{"compound": "AlLa₃O₆", "space_group": "Cmc2₁", "method": "r²SCAN+rVV10", "formation energy from the elements [eV/atom]": -3.67}